DFT results

Nb₃As₂P [Imm2, #44], neutral As-on-P antisite, 36-atom cell, from the pure elements by BEEF-vdW (remark: doubtful: it includes the strain energy of another functional's geometry) → formation enthalpy 0.78 eV
Hf₂TaW₃Sn₂ [Cm, #8] by r2SCAN (remark: doubtful: it includes the strain energy of another functional's geometry) → enthalpy of mixing ΔH_mix from the P21/m end members HfW₂Sn and HfTa₂Sn -19.48 meV/atom
HfGeO₄ (110) [I4₁/amd, #141], 11.8 Å film by HSE12s → electron affinity 3.59 eV
YNi₄P₂ [P4₂/mnm, #136] by PBEsol → ΔEf -0.91 eV/atom
Ga₅As₃Sb₂ (100) [I4̄m2, #119], 8.3 Å film by r2SCAN → surface energy 0.61 J m-2
FeNi₃P₂ [C2/c, #15], neutral Ni vacancy defect (6-fold site), 24-atom cell by r2SCAN → density of states within about 0.4 eV of the Fermi energy 0.460 states/eV per atom
Ta₂W₃S₅Se₅ [Cm, #8] by r2SCAN+D3(BJ) → density of states within about 0.4 eV of the Fermi energy 0.223 states/eV per atom
NbBr₂I₂ [Immm, #71], Se on the Br site, 1 in 12 by rVV10 → theoretical widest gap in the density of states around EF 0.473 eV, theoretical energy separation between the highest filled and lowest empty states 0.473 eV
Fe₄Ni (101̄1) [R3̄m, #166], 6.3 Å film by BEEF-vdW (remark: doubtful: it includes the strain energy of another functional's geometry) → surface energy 2.26 J m-2
TiTaC [R3m], Zr substituting for Ta (site 1 of 2), 1 in 8 by r2SCAN → a-axis length 6.144 Å, cell length c 15.06 Å, mean dopant–neighbour distance over the 3 closest atoms 2.291 Å, volumetric strain based on volume per atom 1.553 %
BaRu₂Ge₂ (010) [Fddd, #70], 13.1 Å film by r2SCAN → average nearest-neighbour interatomic distance 2.583 Å, film thickness measured between the outermost atomic centers 11.76 Å, shortest nearest-neighbor distance 2.348 Å
Ca₂Al₃ [Fdd2, #43] by LDA → density of states within about 0.2 eV of the Fermi energy 0.515 states/eV per atom
Sr₂IrO₃ (100) [Immm, #71], 7.3 Å film by HSE06 → theoretical energy gap 0.00 eV
Nb2Sn2Te5SSe2 [Cm] by rVV10 (remark: doubtful: the cell and its end members may not have kept one structure) → enthalpy of mixing ΔH_mix from the Pm end members NbSnS₃Se and NbSnTe₃Se 10.30 meV/atom
SrW₂O₆ (010) [C2/m, #12], 17.6 Å film by PBEsol → electron affinity 4.64 eV
Hf₄ZrSe₁₀ [C2/m, #12], neutral Hf vacancy defect (site 2 of 2), 45-atom cell, from the pure elements by r2SCAN+D3(BJ)-ATM (remark: doubtful: it includes the strain energy of another functional's geometry) → formation enthalpy 7.52 eV
Ag₅CuSn₂ [Fmm2, #42], neutral Cu vacancy defect, 32-atom cell, from the pure elements by r2SCAN+SOC (remark: doubtful: it includes the strain energy of another functional's geometry) → formation enthalpy 0.09 eV
Ti₄Ru₅Ga (110) [P4/mmm, #123], 6.5 Å film by HSE06 → theoretical energy gap 0.00 eV
NiAl (112̄0) [P3m1, #156], 8.2 Å film by PBEsol → density of states within about 0.2 eV of the Fermi energy 0.742 states/eV per atom
CaLaAlS₄ [P2₁/m, #11] by WC (remark: doubtful: it includes the strain energy of another functional's geometry) → ΔEf -1.83 eV/atom
Zn₄SeTe₃ [P3m1, #156], Al on the Zn site (site 2 of 4), 6.25% Al by WC → theoretical widest gap in the density of states around EF 0.402 eV, theoretical energy separation between the highest filled and lowest empty states 0.000 eV
Cs2KMoF6 [Fm-3m], neutral Cs interstitial, 30-atom cell, from the pure elements by N12 (remark: doubtful: it includes the strain energy of another functional's geometry) → formation enthalpy 4.36 eV
TaMo2B2 [P4/mbm], (100) surface, 9.1 Å film by PBEsol → surface energy 3.29 J m-2
Hf₂Ni [I4/mcm, #140], Cu on the Ni site, 12.5% Cu by r2SCAN → a-axis length 6.391 Å, cell length c 5.230 Å, mean dopant–neighbour distance over the 10 closest atoms 2.722 Å, volumetric strain based on volume per atom 0.414 %
LaAg₂Sn [P6₃/mmc, #194] by PBEsol (remark: without LO-TO splitting) → ω_max(Γ) 134 1/cm
FeNi₃B₂ [C2, #5] by PBEsol → density of states within about 0.4 eV of the Fermi energy 0.708 states/eV per atom, spin polarisation near the Fermi level -24.53 %, GH 114.2 GPa, isotropic Young's modulus in the Voigt–Reuss–Hill (VRH) scheme 300.3 GPa, highest spin moment of any atom 1.841 Bohr magnetons, VRH Poisson's ratio 0.315
Mg₄NiO₅ [C2/m, #12], Fe on the Ni site, 1 in 5 by r2SCAN → total spin magnetic moment of the cell 12 Bohr magnetons, highest spin moment of any atom 3.518 Bohr magnetons
GaAlB₂As₄ [Amm2, #38], Hg on the Ga site, 1 in 4 by TASK (remark: doubtful) → total spin magnetic moment of the cell 0.222 Bohr magnetons, highest spin moment of any atom 0.032 Bohr magnetons
Ca₂Mg₄Zn (0001) [R3̄m, #166], 7.4 Å film by PBEsol+D3(BJ) → theoretical energy gap 0.00 eV
Lu₂ZnO₄ [C2/m, #12], neutral O vacancy defect (site 2 of 4), 28-atom cell, from the pure elements by PBEsol → formation enthalpy 4.93 eV
SrMg₂Ag [Cmcm, #63] by PET-OMAD-S (machine-learned potential) → bulk modulus 32 GPa
α-cristobalite SiO2 [P41212], (001) surface, 12.3 Å film by SCAN (remark: doubtful: it includes the strain energy of another functional's geometry) → surface energy 2.18 J m-2; vs experiment: SiO2 (amorphous, fused silica): mean surface energy = 0.3 J/m² (approximate, solid-vapour)